Compound	Space group	Case	Functional	V/N [Å3/atom]
Sr2ZnSb2	Cmc21	-	MACE-MPA-0 (machine-learned potential)	32.6
Ca3Ni2O5	Cmmm, no. 65	-	PET-OMat-S (machine-learned potential)	12.2
Zn4S2SeTe	P3m1, no. 156	-	SevenNet-0+D3(BJ) (machine-learned potential)	22.4
BiHBrI	P3m1	-	rev-vdW-DF2	25.9
Ga2AlAs2P	P3m1, no. 156	-	DFT-HSE06	22.0
TaV2Ge2	P4/mbm	-	DFT-PBEsol	14.5
Co5PdNi2	R3m, no. 160	under an applied pressure of 15 GPa	DFT-r2SCAN	10.7
COSe	R3m, no. 160	(10-10) biaxial strain, ε = +3%	r2SCAN+D3(BJ)	24.1
Sc2Pd4ZnIn	C2/m, no. 12	ordered R-3m structure	DFT-PBEsol	16.3
AlGaS2Se	Cm	-	PET-OMat-S (machine-learned potential)	23.6
Pt5CuP	P4/mmm, no. 123	-1.2% uniaxial deformation along [100]	DFT (LDA)	14.4
PbCd2ZnSe4	Cm, no. 8	(010) biaxial strain, ε = +0.8%	DFT-PBEsol	28.4